DFT results

Formula & System & Functional & Remark & Energy relative to AbbA BcA stacking [meV per unit cell] & Interlayer spacing between the facing atomic planes [Å] \\
\hline
parallel bilayer of CdI2-type ZnBr2 on GaSe in AbbA AbC stacking & sites lettered from the bottom, anions in capitals, strained to a common lattice & rev-vdW-DF2 & not checked against measurements; sensitive to the choice of valence shells & 58.06 & 3.843 \\